Compound, Symmetry, Case, Theory, Remark, Result, experiment
AlBAsSb, "R3m, no. 160", "neutral missing arsenic atom (V_As), supercell size: 28 atoms, reference: pure elements", r2SCAN meta-GGA, -, energy of formation -0.28 eV, -
CsI, Fm-3m, "neutral I vacancy, 32-atom cell, Cs-rich", DFT (PBEsol), -, energy of formation 0.26 eV, -
La2Sb, I4/mmm, "(100) surface, 9.3 Å film", PET-OMat-S (machine-learned potential), -, surface energy σ 0.65 J m-2, -
SnPb2CGe2, "I-4m2, no. 119", -, MACE-MPA-0 (machine-learned potential), -, cell volume per atom 26.1 Å³ per atom, -
MnRhP4, "P2/m, no. 10", "(1 1 0) surface plane, 9.7-Å-thick slab", DFT-LDA, -, surface energy σ 1.69 J m-2, -
Al2AsSb, "R3m, no. 160", "(11-20) surface plane, 18.7-Å-thick slab", WC, doubtful: it includes the strain energy of another functional's geometry, surface energy σ 0.61 J m-2, -
TiSi, Cmmm, "(010) surface, 4.1 Å film", DFT (PBEsol), -, ⟨dNN⟩ 2.595 Å; film thickness t from the outermost nuclear positions 2.077 Å; closest atom–atom distance 2.571 Å, -
VS2, R-3m, "sheet, 2 layers", DFT-LDA, -, average DOS within approximately ±0.2 eV of the Fermi level 0.729 states/eV per atom, -
GeSiO4, "C2221, no. 20", "neutral missing silicon atom (V_Si), 24-atom host supercell", DFT (PBEsol), -, total magnetic moment per cell 4 μ_B; highest spin magnetic moment among all atomic sites 0.601 μ_B, -
cubic Mg2Ge, -, "neutral interstitial germanium (Ge_i), 24-atom simulation cell, Mg-rich chemical potentials", DFT (PBE), doubtful: it includes the strain energy of another functional's geometry, energy of formation 2.44 eV, -
Ge2TeSe, "Pm, no. 6", -, DFT (PBE), -, cell volume per atom 26.2 Å³ per atom, -
zinc blende GaP, "F-43m, no. 216", "neutral missing phosphorus atom (V_P), 32-atom simulation cell, P-rich chemical potentials", PBEsol+D3(BJ), -, energy of formation 3.58 eV, -
YNi2B2C, "I4/mmm, no. 139", "(1 0 0) surface plane, 5.3-Å-thick slab", DFT (PBEsol), -, average DOS within approximately ±0.2 eV of the Fermi level 0.524 states/eV per atom, -
SnBiSbTe4, P2, -, PET-OMat-S (machine-learned potential), -, largest normal-mode wavenumber at the simulation cell's Brillouin-zone center 145.2 cm^-1, -
rock salt ZnO, -, "(1 1 0) surface plane, 7.6-Å-thick slab", DFT (PBE), -, vacuum work function 4.93 eV, "ZnO (P63mc): work function = 4.45 eV (bulk, approximate)"
TaNbAs2, Cm, -, DFT (PBEsol), -, cell volume per atom 17.1 Å³ per atom, -